| crystal | symmetry | functional | remark | result |
|---|---|---|---|---|
| Tc2Ba6N6O | R-3, No. 148 | r2SCAN | without LO-TO splitting | highest-frequency Γ mode without LO–TO splitting 826 cm^-1 |
| WPdS2Se2 | P-3m1, No. 164 | vdW-DF3-opt1 | - | enthalpy of formation -0.31 eV/atom |
| SnCd2HgS4 | I-42m | LDA | doubtful | electron effective mass m* 0.75 m₀ |
| SnSrSb2O8 | C2/m, No. 12 | HSE06 | - | calculated electronic band gap 3.28 eV |